Relaxed structures from a DFT study of one Sc atom on free-standing monolayer 1H-MoTe2 with one Te vacancy in the upper face

They can include metastable forms and reference structures, such as a clean host or a free molecule. Learned potentials proposed many of the starting structures, and made any amorphous part.

A slab (Mo21ScTe41, net moment 1 μB), relaxed in r2SCAN+rVV10:
63
Lattice="15.928 3.0653 0 -10.6187 12.2614 0 0 0 18" pbc="T T F"
Te -0.001 0.03 7.086
Te -1.765 3.113 7.234
Te 1.772 3.12 7.227
Te 12.336 3.075 7.198
Te -7.035 12.265 7.198
Te 3.527 12.294 7.238
Te 7.081 12.293 7.241
Te 5.309 3.098 7.302
Te 8.84 3.105 7.311
Te -3.539 6.141 7.307
Te 0.007 6.175 7.292
Te 3.547 6.157 7.323
Te 7.074 6.168 7.323
Te 10.613 6.166 7.305
Te -5.29 9.202 7.282
Te -1.767 9.215 7.297
Te 1.78 9.23 7.305
Te 5.307 9.236 7.318
Te 8.837 9.228 7.319
Te -3.549 12.289 7.296
Te -0.028 12.275 7.28
Mo 1.745 0.986 8.921
Mo 14.181 4.038 8.923
Mo 0.007 4.105 9.049
Mo -7.074 10.266 9.037
Mo 1.756 13.337 9.035
Mo 5.301 13.434 8.966
Mo 5.272 1.046 9.075
Mo -3.525 4.08 9.087
Mo 3.526 4.08 9.089
Mo 7.072 4.119 9.112
Mo 10.652 4.115 9.08
Mo -5.306 7.174 9.1
Mo -1.767 7.17 9.096
Mo 1.771 7.186 9.103
Mo 5.308 7.192 9.12
Mo 8.847 7.184 9.116
Mo -3.54 10.24 9.087
Mo 0 10.244 9.092
Mo 3.544 10.286 9.091
Mo 7.065 10.288 9.094
Mo -1.781 13.31 9.09
Te -1.703 2.974 10.831
Te 1.709 2.979 10.835
Te 12.492 3.08 10.841
Te -7.188 12.275 10.837
Te 3.575 12.421 10.833
Te 7.03 12.423 10.833
Sc 0.007 0.254 10.914
Te 5.295 3.075 10.89
Te 8.874 3.094 10.883
Te -3.53 6.129 10.887
Te 0.003 6.133 10.876
Te 3.527 6.134 10.893
Te 10.633 6.147 10.893
Te 7.076 6.162 10.914
Te -5.328 9.235 10.867
Te -1.771 9.221 10.888
Te 1.781 9.248 10.891
Te 5.303 9.262 10.897
Te 8.834 9.253 10.896
Te -3.568 12.291 10.876
Te 0.011 12.303 10.864

A slab (Mo21ScTe41, net moment 1 μB), relaxed in r2SCAN+rVV10:
63
Lattice="15.928 3.0653 0 -10.6187 12.2614 0 0 0 18" pbc="T T F"
Sc 1.785 1.026 6.262
Te -1.806 3.109 8.007
Te 7.104 12.188 8.004
Te 5.211 15.251 8.016
Te 5.33 3.08 8.113
Te 8.848 3.067 8.136
Te 12.355 3.073 8.067
Te 1.788 3.168 8.053
Te -3.542 6.137 8.111
Te 7.088 6.13 8.143
Te 10.614 6.132 8.135
Te -0.018 6.175 8.108
Te 3.559 6.161 8.129
Te -5.287 9.166 8.097
Te -1.775 9.215 8.122
Te 1.76 9.194 8.119
Te 5.309 9.183 8.134
Te 8.854 9.176 8.129
Te -7.029 12.225 8.059
Te 3.524 12.211 8.062
Te -3.528 12.271 8.119
Te -0.002 12.264 8.125
Mo 1.655 1.059 9.727
Mo -0.038 4.072 9.846
Mo 14.192 4.159 9.762
Mo 5.385 13.238 9.754
Mo 5.302 1.044 9.893
Mo -3.505 4.083 9.896
Mo 3.546 4.085 9.895
Mo 7.077 4.086 9.933
Mo 10.631 4.084 9.913
Mo -5.302 7.142 9.914
Mo 5.319 7.148 9.936
Mo -1.786 7.166 9.912
Mo 1.767 7.153 9.916
Mo 8.852 7.152 9.936
Mo -7.117 10.143 9.854
Mo -3.556 10.229 9.91
Mo 0 10.218 9.921
Mo 3.529 10.215 9.907
Mo 7.083 10.238 9.901
Mo -1.774 13.284 9.926
Mo 1.799 13.296 9.882
Te 1.7 2.982 11.628
Te 12.519 3.093 11.639
Te -7.252 12.257 11.573
Te 3.626 12.342 11.638
Te -1.713 2.999 11.679
Te 5.283 3.053 11.713
Te 8.87 3.066 11.723
Te -3.533 6.115 11.709
Te -0.015 6.1 11.678
Te 3.528 6.113 11.714
Te 7.086 6.127 11.738
Te 10.653 6.128 11.707
Te -5.342 9.203 11.69
Te -1.784 9.208 11.711
Te 1.773 9.204 11.718
Te 5.311 9.217 11.707
Te 8.842 9.214 11.714
Te -3.575 12.271 11.709
Te 0.033 12.282 11.697
Te 7.038 12.325 11.687

A slab (Mo21ScTe41, net moment 1 μB), relaxed in r2SCAN+rVV10:
63
Lattice="15.928 3.0653 0 -10.6187 12.2614 0 0 0 18" pbc="T T F"
Sc 0.009 2.19 6.382
Te 5.309 15.187 7.766
Te 12.325 3.029 7.877
Te -1.97 3.129 7.885
Te 1.972 3.14 7.898
Te -0.002 6.178 7.909
Te -7.019 12.233 7.877
Te 3.504 12.191 7.898
Te 7.106 12.195 7.909
Te 5.388 3.074 7.986
Te 8.852 3.064 8
Te 7.079 6.133 8.027
Te 10.542 6.135 7.988
Te -3.587 6.176 7.954
Te 3.587 6.179 7.974
Te -5.301 9.184 7.958
Te -1.785 9.203 7.963
Te 1.766 9.194 7.966
Te 5.316 9.187 7.995
Te 8.837 9.183 8.006
Te -0.032 12.238 7.955
Te -3.535 12.26 7.981
Mo 1.736 0.982 9.536
Mo 14.193 4.043 9.53
Mo 0 4.071 9.614
Mo 5.298 13.287 9.592
Mo -1.785 7.143 9.738
Mo 1.772 7.144 9.746
Mo 12.331 7.188 9.745
Mo -7.087 10.217 9.714
Mo 1.767 13.267 9.706
Mo 5.288 1.018 9.751
Mo 3.612 4.125 9.761
Mo 7.104 4.084 9.815
Mo 10.652 4.082 9.759
Mo -5.317 7.162 9.781
Mo 5.308 7.163 9.81
Mo 8.837 7.157 9.819
Mo -3.551 10.211 9.768
Mo -0.008 10.205 9.761
Mo 3.534 10.217 9.76
Mo 7.072 10.228 9.779
Mo -1.768 13.273 9.78
Te -1.713 2.962 11.4
Te 1.717 2.968 11.402
Te 12.556 3.063 11.466
Te -0.008 6.054 11.481
Te -7.236 12.274 11.47
Te 0.029 12.259 11.546
Te 3.593 12.349 11.492
Te 7.005 12.37 11.497
Te 5.307 3.042 11.582
Te 8.906 3.053 11.583
Te -3.535 6.128 11.565
Te 3.518 6.128 11.585
Te 7.075 6.131 11.618
Te 10.643 6.117 11.579
Te -5.347 9.222 11.555
Te -1.776 9.176 11.553
Te 1.768 9.189 11.554
Te 5.298 9.229 11.586
Te 8.836 9.229 11.596
Te -3.569 12.259 11.561

A slab (Mo21ScTe41, net moment 1 μB), relaxed in r2SCAN+rVV10:
63
Lattice="15.928 3.0653 0 -10.6187 12.2614 0 0 0 18" pbc="T T F"
Sc 0.002 2.084 6.273
Te 5.31 15.22 7.948
Te 12.347 3.047 8.027
Te -7.04 12.247 8.025
Te 3.506 12.203 8.033
Te 7.105 12.203 8.036
Te -1.843 3.114 8.077
Te 1.846 3.118 8.077
Te 5.359 3.072 8.105
Te 8.854 3.067 8.124
Te 7.078 6.135 8.137
Te 10.573 6.135 8.104
Te -3.563 6.164 8.095
Te -0.001 6.186 8.074
Te 3.565 6.171 8.11
Te -5.3 9.188 8.091
Te -1.782 9.204 8.108
Te 1.764 9.196 8.108
Te 5.312 9.191 8.119
Te 8.846 9.186 8.124
Te -0.026 12.244 8.092
Te -3.541 12.264 8.11
Mo 1.731 0.972 9.72
Mo 14.198 4.033 9.721
Mo 5.302 13.28 9.733
Mo 0.001 4.122 9.831
Mo -7.09 10.219 9.848
Mo 1.77 13.277 9.846
Mo 5.284 1.024 9.884
Mo 3.579 4.105 9.878
Mo 7.091 4.087 9.925
Mo 10.651 4.092 9.889
Mo -1.775 7.149 9.894
Mo -5.311 7.159 9.906
Mo 1.766 7.152 9.9
Mo 5.308 7.161 9.927
Mo 8.847 7.153 9.928
Mo 12.351 7.17 9.875
Mo -3.553 10.218 9.902
Mo -0.007 10.213 9.902
Mo 3.535 10.225 9.892
Mo 7.076 10.228 9.899
Mo -1.771 13.278 9.907
Te -1.722 2.967 11.583
Te 1.724 2.968 11.583
Te 12.526 3.062 11.624
Te -7.214 12.265 11.625
Te 3.594 12.351 11.631
Te 7.012 12.358 11.632
Te 5.298 3.053 11.699
Te 8.89 3.063 11.701
Te -3.539 6.118 11.696
Te -0.005 6.106 11.678
Te 3.528 6.115 11.706
Te 7.079 6.132 11.727
Te 10.641 6.123 11.702
Te -5.346 9.216 11.684
Te -1.781 9.193 11.695
Te 1.775 9.206 11.697
Te 5.304 9.225 11.706
Te 8.839 9.221 11.711
Te -3.57 12.268 11.692
Te 0.024 12.271 11.681

A slab (Mo21ScTe41, net moment 1 μB), relaxed in r2SCAN+rVV10:
63
Lattice="15.928 3.0653 0 -10.6187 12.2614 0 0 0 18" pbc="T T F"
Te -10.332 12.209 6.67
Te 7.269 12.141 6.866
Te 12.11 3.045 6.964
Te -0.129 12.194 7.039
Te -6.958 12.264 7.006
Te -5.195 9.155 7.068
Te 5.29 9.222 7.125
Te -3.547 12.275 7.142
Te 3.549 12.399 7.077
Te 5.231 3.109 7.185
Te 8.739 3.09 7.158
Te 7.048 6.153 7.214
Te 10.66 6.192 7.23
Te -1.735 9.136 7.201
Te 1.781 9.219 7.179
Te 8.884 9.158 7.15
Te 1.672 3.065 7.303
Te -3.476 6.044 7.262
Te -0.02 6.063 7.284
Te 3.493 6.119 7.259
Te -1.764 2.578 7.879
Mo 3.68 14.946 8.526
Mo 5.731 13.348 8.621
Mo 1.829 0.752 8.784
Mo -7.014 10.204 8.794
Mo 1.517 13.291 8.817
Mo 5.282 1.033 8.932
Mo -5.3 7.191 8.936
Mo -3.529 10.226 8.929
Mo 3.575 10.339 8.891
Mo 7.09 10.275 8.871
Mo -1.781 13.275 8.936
Mo 3.513 4.048 9.045
Mo 7.007 4.081 8.993
Mo 10.479 4.151 8.953
Mo 1.742 7.21 9.029
Mo 5.285 7.222 8.987
Mo 8.84 7.167 8.997
Mo 0.009 10.273 8.955
Mo -1.754 7.141 9.062
Mo -0.01 4.187 9.236
Mo 12.311 7.195 9.181
Sc -0.685 1.26 10.42
Te 3.696 12.674 10.426
Te 12.449 3.185 10.56
Te 7.143 12.362 10.649
Te -5.319 9.241 10.695
Te 1.837 9.348 10.744
Te 5.309 9.336 10.714
Te 8.817 9.264 10.719
Te -7.108 12.158 10.686
Te -3.564 12.27 10.726
Te 1.75 2.827 10.807
Te 5.286 3.028 10.807
Te 8.797 3.05 10.764
Te 3.526 6.16 10.794
Te 7.031 6.161 10.773
Te -3.622 6.271 10.848
Te -1.761 9.26 10.763
Te -0.02 12.299 10.774
Te 10.516 6.123 10.861
Te 0.046 6.277 10.937
Te -1.887 3.524 11.329

A slab (Mo21ScTe41, net moment 1 μB), relaxed in r2SCAN+rVV10:
63
Lattice="15.928 3.0653 0 -10.6187 12.2614 0 0 0 18" pbc="T T F"
Te -1.831 3.401 7.019
Te 7.307 12.113 6.962
Te -10.465 12.158 6.989
Te -6.984 12.244 7.073
Te -0.117 12.249 7.132
Te 12.347 3.11 7.212
Te -3.543 6.237 7.238
Te 10.628 6.162 7.238
Te 0.016 6.306 7.169
Te 8.882 9.145 7.214
Te -5.229 9.226 7.183
Te 5.317 9.178 7.222
Te -1.756 9.265 7.235
Te 1.776 9.262 7.247
Te 3.551 12.272 7.198
Te 1.64 3.038 7.296
Te 5.24 3.086 7.262
Te 8.828 3.096 7.28
Te 3.499 6.121 7.28
Te 7.058 6.112 7.279
Te -3.556 12.327 7.255
Mo 5.729 13.081 8.804
Mo 1.876 0.74 8.884
Mo -7.055 10.227 8.928
Mo 3.672 14.501 8.872
Mo 5.228 1.022 9.03
Sc -1.12 1.737 9.028
Mo -3.59 4.207 9.029
Mo -0.094 4.392 9.025
Mo 8.861 7.149 9.046
Mo -5.331 7.222 9.003
Mo -1.738 7.243 9.036
Mo 1.743 7.233 9.049
Mo 5.289 7.168 9.049
Mo 3.58 10.246 9.01
Mo 7.116 10.223 8.973
Mo -3.53 10.273 9.025
Mo -0.002 10.304 9.043
Mo 1.476 13.208 9.006
Mo 3.461 4.054 9.054
Mo 7.027 4.062 9.07
Mo 10.599 4.168 9.052
Mo -1.761 13.292 9.053
Te 1.554 2.858 10.679
Te 12.551 3.171 10.747
Te 3.669 12.42 10.695
Te 8.856 3.091 10.845
Te 3.493 6.121 10.831
Te 7.06 6.134 10.837
Te -3.57 6.254 10.806
Te -5.311 9.25 10.79
Te 5.337 9.237 10.807
Te 8.851 9.214 10.806
Te -1.773 9.269 10.836
Te 1.805 9.293 10.826
Te -7.144 12.182 10.837
Te -3.586 12.308 10.823
Te 7.186 12.268 10.826
Te 5.219 3.051 10.854
Te 10.636 6.182 10.852
Te 0.009 6.296 10.907
Te -0.07 12.268 10.942
Te -1.838 3.433 11.039

A slab (Mo21ScTe41, net moment 1 μB), relaxed in r2SCAN+rVV10:
63
Lattice="15.928 3.0653 0 -10.6187 12.2614 0 0 0 18" pbc="T T F"
Te -0.179 0.641 5.665
Sc -10.326 12.051 8.038
Te -1.677 2.901 8.738
Te 1.697 2.944 8.726
Te 5.309 3.055 8.732
Te 8.918 3.067 8.745
Te -0.003 6.103 8.732
Te 3.527 6.078 8.739
Te 7.094 6.119 8.731
Te 10.659 6.115 8.739
Te -5.345 9.198 8.736
Te -1.779 9.192 8.738
Te 1.786 9.206 8.74
Te 5.296 9.184 8.728
Te 8.824 9.212 8.746
Te -3.581 12.265 8.741
Te 0.014 12.273 8.733
Te 3.596 12.366 8.74
Te 12.616 3.071 8.754
Te -3.528 6.08 8.75
Te -7.271 12.279 8.769
Te 6.958 12.384 8.784
Mo 5.234 1.029 10.523
Mo 14.592 3.886 10.536
Mo 0.006 4.04 10.527
Mo 3.517 4.019 10.534
Mo 7.101 4.074 10.524
Mo 10.727 4.082 10.533
Mo -5.317 7.149 10.53
Mo -1.764 7.136 10.527
Mo 1.769 7.135 10.524
Mo 5.307 7.133 10.523
Mo 8.861 7.147 10.528
Mo 12.44 7.075 10.543
Mo -7.128 10.231 10.535
Mo -3.568 10.215 10.526
Mo 0.005 10.227 10.524
Mo 7.021 10.247 10.528
Mo 3.571 10.252 10.528
Mo -1.77 13.275 10.523
Mo 1.807 13.293 10.531
Mo 1.377 0.94 10.555
Mo 5.189 13.626 10.571
Te -1.681 2.914 12.318
Te 1.719 2.965 12.327
Te 5.312 3.046 12.318
Te 8.911 3.063 12.307
Te 12.591 3.071 12.306
Te -3.529 6.092 12.314
Te 0 6.107 12.32
Te 3.532 6.089 12.312
Te 7.09 6.117 12.318
Te 10.649 6.112 12.325
Te -5.342 9.199 12.322
Te -1.777 9.195 12.314
Te 1.783 9.202 12.307
Te 5.3 9.188 12.322
Te 8.82 9.215 12.311
Te -7.256 12.278 12.295
Te -3.584 12.269 12.305
Te 0.007 12.27 12.319
Te 3.578 12.332 12.335
Te 6.967 12.373 12.298

A slab (Mo21ScTe41, net moment 1 μB), relaxed in r2SCAN+rVV10:
63
Lattice="15.928 3.0653 0 -10.6187 12.2614 0 0 0 18" pbc="T T F"
Te -0.003 0.22 6.97
Te -1.798 3.219 7.096
Te 1.813 3.192 7.131
Te 12.395 3.105 7.225
Te 1.644 9.188 7.175
Te 8.987 9.15 7.199
Te -7.086 12.322 7.232
Te 5.321 3.134 7.305
Te 8.859 3.104 7.301
Te 10.65 6.144 7.31
Te -3.517 6.206 7.257
Te -0.004 6.2 7.252
Te 3.566 6.222 7.266
Te 7.105 6.184 7.31
Te -5.307 9.222 7.308
Te -1.808 9.268 7.272
Te -3.581 12.317 7.287
Te -0.067 12.291 7.292
Te 3.469 12.304 7.342
Te 7.142 12.291 7.337
Te 5.327 9.299 7.419
Mo 1.712 1.196 8.895
Mo 14.217 4.313 8.871
Mo -0.005 4.089 8.963
Mo -3.472 4.163 9.043
Mo 3.499 4.18 9.048
Mo 5.258 1.073 9.069
Mo 7.113 4.147 9.1
Mo 10.68 4.088 9.073
Mo -5.28 7.139 9.098
Mo -1.773 7.224 9.058
Mo 1.771 7.214 9.059
Mo 5.32 7.161 9.109
Mo 8.889 7.201 9.105
Mo 3.17 10.115 9.117
Mo 7.481 10.132 9.133
Mo -0.026 10.223 9.088
Mo -7.03 10.31 9.091
Mo -3.553 10.271 9.088
Mo -1.821 13.318 9.094
Mo 1.665 13.336 9.08
Mo 5.322 11.514 9.16
Sc 5.098 14.186 9.345
Te -1.691 3.092 10.82
Te 1.705 3.083 10.808
Te 5.278 3.128 10.847
Te 12.613 3.153 10.797
Te -0.005 6.111 10.798
Te 10.706 6.138 10.846
Te 5.317 9.268 10.843
Te -7.252 12.38 10.809
Te 8.89 3.105 10.887
Te -3.474 6.162 10.878
Te 3.519 6.174 10.88
Te 7.107 6.171 10.903
Te -5.294 9.229 10.882
Te -1.808 9.239 10.884
Te 3.372 12.239 10.948
Te -3.612 12.321 10.886
Te -0.069 12.293 10.885
Te 1.607 9.125 10.998
Te 9.027 9.131 11.03
Te 7.201 12.29 10.952
